Simulation summary

Si3Ge:Cd (P-4m2, [Cd] = 7.5×10²⁰ cm⁻³, 6.25% of Ge sites), neutral dopants periodically arranged in the ordered alloy, cell fixed to the undoped r2SCAN one, site point group -42m | r2SCAN meta-GGA (remark: not checked against measurements) | mean nearest-neighbor distance of Cd: 2.516 Å | displacement of Cd from the lattice site: 0.00 Å | mean nearest-neighbor distance of the replaced atom in the undoped host: 2.396 Å